Computed values

crystal, system, functional, remark, result
an O vacancy with added 2 H near the interface of amorphous HfO2 on amorphous InGa3Zn2O8, 2.5 Å into the amorphous InGa3Zn2O8 from interface 1, HSE06, one site in one model; the passivant doesn't stay bonded at the defect, net spin moment (charge state +4) 0.00 μB
low-density a-InGaZnO₄ (ρ = 4.75 g/cm³), "O atom (bonded to 2 In, 1 Ga and 1 Zn at 1.87 to 2.39 Å), pristine, quenched model 7", HSE06 on r²SCAN geometries, such values missed their lab check; a learned potential made the glass, quadrupole coupling C_Q of ¹⁷O 4.50 MHz
gas-phase dissociative electron attachment e⁻ + 2-C5F8 → CF3CF2CCCF2⁻ + F, parent molecule: octafluoro-2-pentyne, r²SCAN-D4//ωB97X-D3(BJ), not checked against measurements, thermochemical threshold energy at 0 K 2.44 eV
Ru(0001) precovered with one monolayer of H in threefold fcc hollows, "reaction HfCp(NMe2)3 → C11H22HfN3* + H* (by C-H scission; HfCp(NMe2)3 = (cyclopentadienyl)tris(dimethylamido)hafnium), 1.01 nm² surface unit cell", optB88-vdW//r²SCAN+rVV10, not checked against measurements, "reaction energy (from the separated reactants to the adsorbed products, with the surface annealed) -0.17 eV"